hydroxyl-terminated α-Al2O3(1-102) (4.1 terminal + 4.1 bridging OH per nm²), ordered monolayer of the aminosilane C10H17NSi (O-H* + R-SiMe2(NMe2) → O-SiMe2R* + HNMe2, R = phenyl), 2.74 molecules per nm², 2 per cell by rev-vdW-DF2 (remark: not checked against measurements) → SAM formation energy per molecule vs the unfunctionalized surface and gas-phase precursor (negative if exothermic) -1.02 eV, area-normalised energy of reaction between the uncoated substrate and the vapour (negative when exothermic) -2.8 eV/nm²